Computed values

## tetragonal CaScTl₆ (P4/mmm, #123)
vdW-DF-C09 results
remark: doubtful: it includes the strain energy of another functional's geometry
E_form: -0.21 eV per atom

## antifluorite magnesium germanide (Fm3̄m, #225), ε = +2% along [001], all other strain components zero
MN12-SX results
strong-absorption edge at α = 10 × 10⁴ cm⁻¹: 1.652 eV
reflectance R at λ = 589 nm: 52.59 %
refractive index at 589 nm: 5.873
absorption index k at 589 nm: 1.521
refractive index at 193 nm: 0.446
absorption index k at 193 nm: 1.949
experiment: unstrained Mg2Ge (Fm-3m): refractive index 3.73